* amorphous HfF4, ligand transfer F* + SiHCl(CH3)2 → H* + SiFCl(CH3)2, which hands H to a top Hf atom (originally bonded to 6 F), 1.39 nm² cell: r²SCAN+rVV10 (remark: one site of one small amorphous model) H-Hf distance at the transition state (a bond that the reaction forms) 1.93 Å, Si-F distance at the transition state (a bond that the reaction forms) 1.92 Å, Si-H distance at the transition state (a bond that the reaction breaks) 1.69 Å, F-Hf distance at the transition state (a bond that the reaction breaks) 2.05 Å, lower bound on the transition state's imaginary frequency 90 cm-1